Computed values

LuAlO3 in #140
functional: DFT-r2SCAN
average Bader volume per Lu atom: 11.7 Å3
average Bader volume per Al atom: 3.0 Å3
average Bader volume per O atom: 11.5 Å3

Ag2Ga5 in #166
functional: DFT-r2SCAN
DOS at the Fermi level: 0.34 per eV per atom